According to DFT (LDA), a neutral Zn-on-Hg antisite (site 1 of 2) in ordered Hg0.5Zn0.5Se (#1) (32-atom simulation cell, with respect to the elemental phases) (remark: doubtful: it includes the strain energy of another functional's geometry) has a defect formation energy of -0.67 eV.